First-principles data

According to the study of a molecule's splitting in DFT (RPBE, on a path from the gas that only a learned potential relaxed), the YCoAl (1 0 1) surface [Pnma] (remark: on (101)) has a RPBE activation energy for N₂ dissociation from the gas phase of 0.00 eV.
At the DFT-r2SCAN level, Ca₃Sc₄O₉ [C2/m] shows a volume of 12.1 Å^3/atom.
According to DFT-r2SCAN, AgZnAuSiTe4 [I-4] has a G-modulus of 19 GPa and a Young modulus of 51 GPa.
At the r²SCAN+rVV10 level, the (110) surface of Sr3In2Ge3O12 [Ia-3d] shows a γ_surf of 1.53 J/m2.
At the r²SCAN+rVV10 level, the Mg₅InAl₉Te₂₀ (1 1 1) surface [I-4] (remark: may be polar) shows a γ_surf of 0.58 J/m2.
According to r²SCAN+rVV10, Ti4Nb2AgHg [Pmmm] has a volume of 17.2 Å^3/atom.
According to r²SCAN0, Mg₁₆ThSi₇O₃₂ [P-43m] has a computed bandgap energy of 7.75 eV.
At the r²SCAN+rVV10 level, the aluminum orthoborate (1 1 0) surface [C2/c] shows an ionisation potential from a semi-local functional of 7.44 eV and an electron affinity (semilocal DFT) of -0.05 eV.
At the DFT-r2SCAN level, Sr₂PdSe [I4₁/amd] shows a bulk modulus K of 40 GPa.
According to DFT-r2SCAN, Ag15HgMoO4(AsO4)(SO4)2Te4 [P1] has a G-modulus of 16 GPa and a Young modulus of 42 GPa.
According to DFT-r2SCAN, TiNbO₃(PO₄) [P1] has a formation enthalpy of -2.84 eV atom⁻¹.
According to an optimally tuned hybrid (PBE-based), Sn3O4F4 [C2/c] has a tuned percentage of short-range HF exchange of 25.3 % and a spread Ω of the Wannier function used in the optimal tuning of 0.89 Å².
At the DFT-PBEsol level, Y₄GaThS₄ [I4/m] shows a formation enthalpy of -1.80 eV atom⁻¹.
According to G0W0@r²SCAN (with r²SCAN's spin-orbit coupling added), BiAsO₃ [P2₁/m] has a computed Eg^dir (G0W0+SOC) of 3.34 eV and a computed G₀W₀+SOC gap difference Eg(direct) − Eg(fundamental) of 0.13 eV.
In experiments on TaSbO4 (stibiotantalite, Pna21), the density is 7.53 g/cm³. According to DFT-r2SCAN, TaSbO₄ [Pbcn] has a density of 7.20 g cm⁻³, a formation energy with respect to competing phases of 136 meV/atom and an atomization energy per atom of 5.93 eV atom⁻¹.
At the DFT-PBEsol level, Sc₃Ti₃C₅ [Cm] shows a density of 4.16 g cm⁻³, a formation energy with respect to competing phases of 62 meV/atom and a Fermi-level density of states of 0.32 per eV per atom.
At the DFT-r2SCAN level, the (012) surface of Ca2AuAs [P21/m] shows a γ_surf of 0.67 J/m2.
At the DFT-r2SCAN level, Ta₅NbIr₄Pt₂Al₄Sb₂ [C2] shows a formation enthalpy of -0.73 eV atom⁻¹.
According to DFT-r2SCAN, CaPd₄Al [I4/mmm] has a magnetization M of 0.00 Bohr magnetons per atom.
At the DFT-r2SCAN level, Ba₃₈O₃₉ [I4/m] shows a density of 5.87 g cm⁻³, a formation energy with respect to competing phases of 26 meV/atom, an atomization energy per atom of 5.15 eV atom⁻¹ and a Fermi-level density of states of 0.36 per eV per atom.
According to DFT-r2SCAN, a neutral nitrogen vacancy defect in rock-salt manganese mononitride (N-rich) has an E_form of 0.75 eV.
At the r²SCAN+rVV10 level, MnScCrO₈ [Pmmn] shows a computed bandgap energy of 2.01 eV.
At the r²SCAN+rVV10 level, InGaSe₃ [R3m] shows a formation enthalpy of -0.67 eV atom⁻¹.
According to DFT-r2SCAN, Y₁₂MgCo₃₅B₂₄ [Cmmm] has a volume of 10.9 Å^3/atom.
At the DFT-PBEsol level, NaV₂O₅ [P2₁/m] shows a site magnetic moment (max.) of 0.33 μB, a μ0M of 0.00 T and an energy of the lowest non-ferromagnetic order relative to the ferromagnetic state of -3 meV per magnetic atom.
At the DFT-r2SCAN level, La₃Au₈Ga₃ [C2/m] shows a volume of 21.1 Å^3/atom.
According to r²SCAN+rVV10, a neutral cadmium vacancy defect in TlCuCd₂S₄ [Pmn2₁] (Cd-rich) has an E_form of 2.52 eV.
At the r²SCAN+rVV10 level, ordered GeSe₁.₅S₀.₅ [C2] shows a formation enthalpy of -0.32 eV atom⁻¹.
According to r²SCAN+rVV10, CrB₆O₁₂ [R-3] has a G-modulus of 33 GPa and a Young modulus of 84 GPa.
At the DFT-r2SCAN level, Ni12Ga4B [P4/mmm] (no spin) shows a volume of 10.9 Å^3/atom.
At the DFT-r2SCAN level, TmHfN₂ [R-3m] shows a density of 12.53 g cm⁻³, a formation energy with respect to competing phases of -11 meV/atom and a Fermi-level density of states of 0.21 per eV per atom.
At the DFT-PBEsol level, Co4Ni15OsPt20 [I4/m] shows a density of 16.69 g cm⁻³, a formation energy with respect to competing phases of 26 meV/atom and a Fermi-level density of states of 1.47 per eV per atom.